First-principles data

TaNb2Ru3Ni3Cu3 (P-1) / r2SCAN meta-GGA / mean interatomic distance between tantalum and its 12 nearest neighbouring atoms 2.657 Å